Calculated properties

With r²SCAN, we obtain for Mo diffusion along the (11-23)[1-100] symmetric tilt grain boundary in hcp Ru (remark: this method missed its lab check; may depend on the cell's width) an activation energy in the easiest direction minus the bulk's of -2.57 eV and an activation energy in the easiest direction minus the bulk's, plus the segregation energy of -2.91 eV.
With LAK on r²SCAN geometries, we obtain for an O atom (bonded to 1 In, 1 Ga and 2 Zn; 3.93 Å from the defect) at interstitial H (charge +1; as a hydroxyl; nearest metals Zn at 2.5 Å, Zn at 2.6 Å, Ga at 3.3 Å, Zn at 3.4 Å and In at 3.4 Å) in amorphous InGaZnO4 of low density (5.24 g/cm³) (remark: such values missed their lab check; a learned potential made the glass; includes a lasting rearrangement of the glass; the sign means little, as η is near 1) a quadrupole coupling C_Q of ¹⁷O of -3.04 MHz.
With r²SCAN ΔSCF, we obtain for a C atom (bonded to 6 Ti at 2.02 to 2.10 Å; 2.9 Å from the defect's centre; 2.0 Å into the electrode from the electrode's other outer plane) at interstitial H (4.1 Å into the electrode from the electrode's outer plane) in a stack of Ti3AlC(001)/m-HfO2(001)/Ti3AlC(001) MIM structure (remark: atoms' shifts narrowly missed their lab check; one small model of the interface; the stack's own moments are left out) a core-level C 1s binding-energy shift (relative to the same atom without the defect) of 0.03 eV.
With LAK on r²SCAN geometries, we obtain for In2O3 in the Ia-3 structure with 1.04% substitution of O by Br (4.8×10²⁰ cm⁻³) (periodic array of neutral dopants, at the undoped r2SCAN lattice, no spin-orbit coupling) (remark: not checked against measurements) a dopant scattering potential for electrons (rms matrix element times cell volume, between states 0.54 Å⁻¹ apart and 0.99 eV from the band edge) of 22 eV Å³.
Calculations on a C atom (bonded to O and Co; one of 4 alike) of intact adsorbed dicobalt hexacarbonyl tert-butylacetylene on Ir(111) with one fcc-bound O atom per four top-layer Ir atoms (2×2 periodicity) (coverage 0.98 per nm²) with r²SCAN ΔSCF on r²SCAN+rVV10 geometries (remark: not checked against measurements; at best metastable, as a reacted form is lower) yield an initial-state part of the C 1s shift (relative to C bonded to O and Co in gaseous CCTBA, a mean over 6 such atoms, after adding the adsorbate-free surface's work function) of 1.02 eV.
With RPBE on rescaled rev-vdW-DF2 geometries, we obtain for an interstitial N atom beneath the PtSi(011) surface with Si termination (axes b < a < c, 1.3 N atoms/nm², most stable site 2.37 to 4.73 Å deep) (remark: the same calculation in rev-vdW-DF2 missed its lab check on pure metals) an absorption energy (N taken from gaseous NH3 minus 3/2 H2, negative if exothermic) of 2.80 eV.
Calculations on a Ga atom (with a share of the trapped electrons; neighbours O at 1.88, 1.93, 2.01 and 2.31 Å; nearest metal Ga at 2.45 Å; 2.81 Å from the defect) at an O vacancy holding one H (charge -1; as H on metal; the missing O was bonded to 2 In and 2 Ga; nearest metals Ga at 2.3 Å, In at 2.3 Å, Ga at 2.5 Å, In at 2.7 Å and Ga at 2.8 Å) in a-InGaO (In:Ga = 1:1) with r²SCAN (remark: not checked against measurements; a learned potential made the glass; it may ionize in a larger cell; metals trap two of the electrons, and in HSE06 such forms are almost never as stable as charge +1; without the cell's charged background, about 0.2 eV higher per unit of positive charge; with the core hole its sign may differ) yield an initial-state Ga 1s binding-energy shift (relative to its element's mean in the defect-free film) of -0.67 eV and an initial-state Ga 1s binding-energy shift (relative to the same atom without the defect) of -0.37 eV.
With HISS, we obtain for an interstitial H atom in h-boron nitride (space group P63/mmc, #194) (net spin 0 μB at charge +1 and 1 μB at charge 0) (remark: one charge is never the lowest (negative U)) a mass-weighted displacement ΔQ between the charge states (+1/0) of 2.06 amu^½ Å and a largest displacement of an atom between the charge states (+1/0) of 0.58 Å.